| compound | symmetry | system | functional | remark | result |
|---|---|---|---|---|---|
| OH/H-terminated GaN(10-10) (one OH on each top-layer Ga, one H on each top-layer N) | - | surface O atom (bonded to H, and to Si of the adsorbate; accepting an H bond from N, donating an H bond to O; 0.9 Å above the adsorbate-free surface's top heavy atom) beside reacted SiMe3Cl (split into C3H10OSi (with OH from the slab, with no bond to the surface) and Cl (on Ga)), surface concentration Γ = 1.01 nm⁻² | r²SCAN+rVV10 | other products may be lower | r(O-H) 0.99 Å; O(surface)-Si(adsorbate) bond distance 1.67 Å; d(H···A) of the H-bond accepted from N 1.95 Å; r(H···O) as hydrogen-bond donor 1.72 Å |
| θ-Al2O3 | C2/m | He migration by the interstitial mechanism, path: the lowest for long-range travel along one line, charge 0 | GGA-PBEsol | not checked against measurements | migration energy 0.79 eV; activation volume for migration (positive when the barrier increases with pressure) 2.4 Å3; strain derivative of the migration barrier for biaxial strain in the (001) plane (tensile positive) -61 meV/%; strain derivative of the migration barrier for uniaxial stress along [100] (tensile strain positive) -18 meV/% |
| reaction Rh(acac)(cod)* → Rh(CH3C(O)CHC(CH2)O)(cod)* + H* on Rh(211) precovered with 7.9 O per nm² | - | 1.78 nm² cell, acac: acetylacetonate, cod: 1,5-cyclooctadiene | harmonic transition-state theory on r²SCAN+rVV10//rev-vdW-DF2 | the same calculation in rev-vdW-DF2 missed its lab check on clean surfaces' barriers; the surface itself rearranges; the slab's lower magnetic state isn't used; may be too fast, as any rise to the separated fragments isn't counted | log10 k_f(200 °C) in s⁻¹ -1.4; log10 k_f(300 °C) in s⁻¹ 1.1; log10 k_f(400 °C) in s⁻¹ 2.9 |
| monoclinic HfO2(010) between TiN(001) electrodes with 7.5 more O per nm² | - | N atom (bonded to 5 Ti at 2.01 to 2.20 Å; 2.9 Å from the defect's centre; 2.5 Å into the electrode from the electrode's outer plane) at interstitial O (2.4 Å into the electrode from the electrode's outer plane) in a stack | r²SCAN | one small model of the interface; includes a wider rearrangement of the stack | Bader partial charge q of nitrogen (ground state) -1.68 e |
| ZrSiO4 in non-crystalline form | - | one H2 molecule | r²SCAN on r²SCAN+rVV10 geometries | not checked against measurements; a learned potential made the glass | median activation energy of permeability for 5 model cells (peak of the lowest-barrier path across the glass, gas-phase reference) 1.03 eV; 5-cell median of the bottleneck energy on the easiest diffusion path through the glass, relative to the most stable site 1.06 eV |
| HfZrO4 (HZO) | Pc, no. 7 | Co replacing Hf (CoHf), polar orthorhombic phase, Hf and Zr in alternate (001) planes, charge +1, spin 1, about C1 symmetry, nucleus: Co with 6 O at 1.85 to 1.95 Å, part of the defect and with the most spin | DD-PBE0 on HSE06 geometries | a lower, rearranged state exists; the ground state is unsure | N↑ − N↓ in the atom's Voronoi cell 1.074 electrons |
| Si-site Cu at the commensurate tetragonal WSi2(110)/TiN(111) heterointerface, N-terminated on the TiN side | - | one solute per 0.71 nm² of interface, lattice-matched at 4:9 surface cells with a 0.2° twist, mismatch strain of 1.2% and 0.4% taken up by TiN | r²SCAN | not checked against measurements; an idealized interface, with no sites tried inside the TiN | solute segregation energy to the energetically preferred site from a substitutional site in bulk WSi2 (negative if bound) -0.06 eV |
| gaseous GaMeF2 | - | name: difluoro(methyl)gallium | G0W0@ωB97X-D3(BJ)//ωB97X-D3(BJ) | not checked against measurements | binding energy of occupied level 8, counted from the highest, with levels of like energy grouped 27.6 eV; binding energy of occupied level 9, counted from the highest, with levels of like energy grouped 35.6 eV |
| non-crystalline In–Ga–Zn oxide with [In]:[Ga]:[Zn] = 3:1:1 | - | O atom (bonded to 4 In; 2.63 Å from the defect) at an O vacancy holding two H (charge +2; as one H on metal and a hydroxyl; the missing O was bonded to 2 In and 1 Ga; nearest metals Ga at 1.7 Å, In at 2.3 Å, In at 2.9 Å, In at 3.3 Å and Zn at 3.4 Å) | LAK on r²SCAN geometries | such values missed their lab check; a learned potential made the glass; includes a lasting rearrangement of the glass; the sign means little, as η is near 1 | ¹⁷O QCC (C_Q) 1.93 MHz |
| bixbyite indium oxide | - | complex of Zn replacing In and Ge replacing In (ZnIn–GeIn), charge +1, spin 1/2, on the In site with 6 O at a mean 2.18 Å and the In site with 6 O at a mean 2.19 Å, about C1 symmetry, nucleus: In with 6 O at 2.11 to 2.27 Å, 2.27 Å from the atom with the most spin | PBEsol on HSE06 geometries | a lower, rearranged state exists | quadrupolar coupling constant C_Q of ¹¹⁵In 143 MHz; N↑ − N↓ in the atom's Voronoi cell -0.002 electrons |
| argutite (germanium dioxide) | - | interstitial Ti (Ti_i) | r²SCAN with HSE06 band edges | a lower state may be missing; less sure for a partly filled d or f shell; an unsure finite-size correction; the host's gap may be too narrow | (4+/2+) CTL above the VBM 2.28 eV; (4+/2+) CTL below the CBM 1.48 eV |
| amorphous Ga-Zn-O with Ga:Zn = 1:5 | - | Ga atom (with a share of the trapped electrons; neighbours O at 1.91, 1.93 and 2.00 Å; nearest metal Zn at 2.60 Å; 1.48 Å from the defect) at an O vacancy (charge 0; the missing O was bonded to 1 Ga and 2 Zn; nearest metals Ga at 1.5 Å, Zn at 1.5 Å, Zn at 2.2 Å, Zn at 3.2 Å and Zn at 3.6 Å) | LAK ΔSCF on r²SCAN geometries | not checked against measurements; a learned potential made the glass | XPS chemical shift ΔE_b of the Ga 2p level relative to its mean in the defect-free film -0.42 eV |
| diamond(001) (2×1), H-covered apart from the site | - | reaction H(g) + SiH2Cl* → SiH2* + HCl(g) (abstraction by a radical) at a surface C atom, next to an H-covered C atom, in-plane cell area 1.01 nm² | r²SCAN+rVV10 | - | TS distance between the H and Cl atoms that become bonded 1.50 Å; d(Si–Cl) at the TS (bond cleaved) 2.40 Å; lower bound on the size of the imaginary frequency along the reaction coordinate at the TS 334 cm-1 |
| GeSe in non-crystalline form | - | one H2 molecule, at one cell's bottleneck, in a ring of 11 Ge and 5 Se atoms, centred 2.08 Å from the nearest atom of the undisturbed glass, closest contact H to Se 2.41 Å | transition-state theory on r²SCAN+rVV10 | not checked against measurements; a learned potential made the glass; uncertain by an order of magnitude or more; a real film may be far more permeable | log_10 of the 25 °C dilute-gas permeability through that cell, expressed in mol s⁻¹ m⁻¹ Pa⁻¹ -26.6; log_10 of the 200 °C dilute-gas permeability through that cell, expressed in mol s⁻¹ m⁻¹ Pa⁻¹ -21.5; log_10 of the 400 °C dilute-gas permeability through that cell, expressed in mol s⁻¹ m⁻¹ Pa⁻¹ -18.8 |
| reaction Ni(CH2CHCH2)(Cp)* → Ni(CH2CHCH2)* + (Cp)* on Ni-terminated δ-Ni2Si(100) (axes b < a < c) precovered with 5.7 CH3 per nm² | - | lateral cell area: 1.05 nm² | harmonic transition-state theory on r²SCAN+rVV10//rev-vdW-DF2 | the same calculation in rev-vdW-DF2 missed its lab check on clean surfaces' barriers; the layer rearranges into a higher form than its reference, and a lower one may exist; any barrier to entering the layer is left out; no saddle, and the path may rise further; may be too fast, as any rise to the separated fragments isn't counted | decadic logarithm of the reactive sticking coefficient at 300 °C in the absence of blocking by the layer -6.0 |
| interface-adjacent H interstitial at the coherent In0.5Ga0.5P/GaAs(001) heterointerface | - | 4.2 Å deep in GaAs (interface 1), coordination 1 As + 1 Ga in charge state +1, 1 Ga in charge state -1 | TASK | one site in one model; the same calculation in HSE06 missed its lab check | +1/-1 CTL relative to the GaAs VBM 0.78 eV |
| O(2×2)/Ru(0001) surface with hcp-site O at 1/4 ML coverage | - | surface Ru atom (bonded to 9 Ru, and to Br and Ti of the adsorbate; 1.2 Å below the adsorbate-free surface's top heavy atom) beside intact adsorbed TiBr4, surface concentration Γ = 0.99 nm⁻² | r²SCAN ΔSCF on r²SCAN+rVV10 geometries | its lab check passed, but had no case like this; partly dissociated, with a bond stretched by over 18%; at best metastable, as a reacted form is lower; a bond of the surface opens | Ru 3d5/2 binding energy (referenced to the Fermi level, calibrated to one measured line) 279.76 eV; ΔE_B(Ru 3d5/2) relative to the substrate line -0.23 eV; Ru 3d5/2 core-level shift excluding final-state screening, relative to the same line of the substrate -0.22 eV; final-state term of ΔE_B(Ru 3d5/2) relative to the substrate peak -0.01 eV |
| RhSi (rhodium silicide) | Pnma, no. 62 | random distribution of silicon vacancies, 12.0 defects per 100 lattice sites, i.e. 24% of the Si sublattice | GGA-PBEsol | the lattice partly rebuilt itself on relaxing; a cell changed shape, which a film might not allow; not fully relaxed | d_min(Si–Si) 2.41 Å; shortest Si–Rh distance 2.25 Å; d_min(Rh–Rh) 2.53 Å |
| polar orthorhombic Hf0.75Zr0.25O2 (space group 29) with a cation-site Si fraction of 3.12% | - | fully relaxed Hf23Zr8SiO64 supercell, one special quasi-random structure | GGA-PBEsol | not checked against measurements | bulk modulus K (VRH) 201 GPa; G_VRH 100 GPa |
| baddeleyite-type hafnium oxide | - | Rh replacing Hf (RhHf), charge +1, spin 1, about C1 symmetry, nucleus: Hf with 7 O at 2.02 to 2.30 Å, 3.45 Å from the atom with the most spin | PBEsol on HSE06 geometries | hardly checked against measurements for such a metal; the isotropic part lacks core polarization | A_iso(¹⁷⁷Hf) 5.30 MHz; ¹⁷⁷Hf dipolar HFC A_dip (A∥ = A_iso + 2A_dip) 0.82 MHz |
| amorphous Ga-Zn oxide (Ga:Zn = 5:1) | - | Ga atom (with a share of the trapped electrons; neighbours O at 1.86, 1.93 and 1.93 Å; nearest metal Ga at 2.46 Å; 1.7 Å from the defect) at an O vacancy with one H 2.1 Å away (charge -1; as H on metal; the missing O was bonded to 3 Ga; the metals nearest to the vacant site are Ga at 1.5 Å, Ga at 1.7 Å, Ga at 2.5 Å, Ga at 3.5 Å and Zn at 3.5 Å) | HSE06 on r²SCAN geometries | such values missed their lab check; a learned potential made the glass; metals trap two of the electrons | ⁷¹Ga quadrupolar coupling constant C_Q -26.8 MHz; quadrupole asymmetry parameter η 0.39 |
| CHCCHCHCHC on the N/Ti-terminated (100) surface of TiN | - | - | rev-vdW-DF2 | - | closest C(ads)–N(surf) contact 1.40 Å; closest C(ads)–Ti(surf) contact 2.04 Å; max. C-C bond length (adsorbate) 1.44 Å |
| hydroxylated β-Ga2O3 substrate, (010) face, OH site density 5.8 nm^-2 (terminal) and 5.8 nm^-2 (bridging) | - | reaction O-SnBr3* + H2O → O-SnBr2(OH)* + HBr (co-reactant's ligand exchange; following O-H* + SnBr4 → O-SnBr3* + HBr; the grafted Sn is bonded to one O and two OH of the surface), lateral cell area of 1.37 nm² | r²SCAN+rVV10 | - | length of the newly formed Sn-O bond in the product 1.97 Å |
| amorphous In-Ga-Zn oxide (In:Ga:Zn = 1:3:2) | - | Zn atom (bonded to 3 O; 3.17 Å from the defect) at an O vacancy with one H 2.2 Å away (charge -1; as H on metal; the missing O was bonded to 3 Ga; the metals nearest to the vacant site are Ga at 1.6 Å, Ga at 1.6 Å, Ga at 2.5 Å, Ga at 3.2 Å and Ga at 3.3 Å) | r²SCAN | such values missed their lab check; a learned potential made the glass; metals trap two of the electrons, and in HSE06 such forms are almost never as stable as charge +1 | ⁶⁷Zn quadrupolar coupling constant C_Q 49.7 MHz; quadrupole asymmetry parameter η 0.62 |